We ran r2SCAN on CsSc2Hf5N8 (R-3m) and found that its shear modulus is 120 GPa and its Young's modulus is 297 GPa.
We ran an optimally tuned hybrid (PBE-based) on Mg2SeS (R-3m) and found that its tuned share of exact exchange at short range is 37.1 % and its spread of the Wannier function that it's tuned on is 2.26 Å².